gas-phase reaction Si(CH3)3(OH) → Si(CH2)(CH3)2 + H2O | rev-vdW-DF2//PBE0-D3(BJ) (remark: not checked against measurements) | Δ_rH(298 K) 296.3 kJ/mol
RuAl in Pm-3m, in shear on (110) along [1-10], other stresses relaxed | DFT-r2SCAN | energy increase ΔE relative to the unsheared crystal at 1.4% shear strain 0.7 meV per atom | energy increase ΔE relative to the unsheared crystal at 3.5% shear strain 4.6 meV per atom | energy increase ΔE relative to the unsheared crystal at 7% shear strain 18.7 meV per atom | energy increase ΔE relative to the unsheared crystal at 10.5% shear strain 42.2 meV per atom | energy increase ΔE relative to the unsheared crystal at 14% shear strain 75.3 meV per atom | energy increase ΔE relative to the unsheared crystal at 17.5% shear strain 117.4 meV per atom
gas-phase reaction Mg(acac)2(CO) → Mg(acac)2 + CO, acac: acetylacetonato | ωB97M(2)//PBE0-D3(BJ) (remark: not checked against measurements; a ligand is only loosely held) | enthalpy of bond dissociation at 298 K 8.5 kJ/mol
H interstitial in amorphous In-Zn-O (In:Zn = 5:1), q = +1, H attached to an O that binds In at 2.23 Å, 2.26 Å and 2.28 Å, with the second-nearest O 1.91 Å from H | DFT-r2SCAN (remark: a learned potential made the glass; this method's wavenumbers just missed their lab check) | harmonic O–H bond-stretching wavenumber 3389 1/cm | bond length d(O-H) 0.984 Å | Bader charge of H 0.59 e
gaseous SnH3(NMe2), name: (dimethylamido)trihydridotin | B2GP-PLYP-D3(BJ)//ωB97X-D3(BJ) (remark: not checked against measurements) | vertical ionization potential 8.09 eV | adiabatic ionization energy 7.45 eV
am-InGaZnO4, O atom (bonded to 1 Ga and 2 Zn; to 1 In, 1 Ga and 2 Zn without the defect; 2.53 Å from the defect) at interstitial H (charge +1; as a hydroxyl; nearest metals Ga at 2.4 Å, Zn at 2.5 Å, In at 2.7 Å, Ga at 2.8 Å and In at 3.1 Å) | LAK on r2SCAN geometries (remark: such values missed their lab check; a learned potential made the glass) | nuclear quadrupole coupling constant C_Q of ¹⁷O -3.18 MHz
P21/c monoclinic phase of ZrO2 with C dopants occupying 6.25% of cation sites, zero pressure, one Zr30C2O64 SQS | r2SCAN+rVV10 (remark: not checked against measurements) | ε_∞ (mean) 4.70
bare (111) face of copper, bis(cyclopentadienyl)cobalt adsorbed on a full inhibitor layer of acetylacetone (enol) (bound by Hacac → C5H7O2* + ½ H2; 2.7 per nm²), A = 1.48 nm² per cell | transition-state theory on rev-vdW-DF2//r2SCAN+rVV10 (remark: not checked against measurements; the inhibitors move aside, over an unknown barrier; with estimated vibrations) | Arrhenius desorption activation energy of the intact molecule at 250 °C 0.55 eV | 150 °C rate constant for desorption as the intact molecule, as log10(k/s⁻¹) 9.9 | 250 °C rate constant for desorption as the intact molecule, as log10(k/s⁻¹) 11.2 | 350 °C rate constant for desorption as the intact molecule, as log10(k/s⁻¹) 12.0